Calculated properties

Within BEEF-vdW, SnZnSe2 (P3m1) (remark: without LO-TO splitting) is found to have a highest optical phonon frequency at Γ of 235 1/cm.
Within r2SCAN, Cs4Li3AgTi2Te8 (C2) (+2% biaxial strain in the (001) plane) is found to have an effective mass of electrons of 2.01 m_e.
Within rev-vdW-DF2, VOCl3 (Aem2) is found to have a V/N of 27.0 Å³/atom.
Pt4Si5 (I4/mmm) was studied in r2SCAN (remark: doubtful: it includes the strain energy of another functional's geometry), where its ΔE_f equals 0.05 eV/atom.
Ca3Cu3Ga6Sn2Si (C2) was studied in PBEsol, where its near-Fermi-level density of states (DOS, window half-width ≈ 0.4 eV) equals 0.244 states/eV per atom.
NbMo2C2 (R-3m) was studied in HISS, where its near-Fermi-level density of states (DOS, window half-width ≈ 0.2 eV) equals 0.379 states/eV per atom.
BePb3S4 (I-42m) was studied in mTASK, where its calculated E_g equals 1.64 eV.
Within r2SCAN, ordered Cd0.125Zn0.875 (Fm-3m) is found to have a near-Fermi-level density of states (DOS, window half-width ≈ 0.2 eV) of 0.305 states/eV per atom.
Within r2SCAN, WNi7 (P-6m2) is found to have a reflectance (589 nm) of 64.24 %, an index of refraction at 589 nm of 3.981, an extinction coefficient at 589 nm of 4.441, an index of refraction at 193 nm of 1.147 and an extinction coefficient at 193 nm of 1.794.
RuZrWN2 (R3m) was studied in PBEsol, where its V/N equals 11.8 Å³/atom.
Within PBEsol, MgAg2SiS2TeSe (Cc) is found to have a median optical transition energy of 3.348 eV.
Mn2Ti3AlS8 (R-3m) was studied in HSE06, where its largest local magnetic moment (spin contribution) equals 4.424 μB.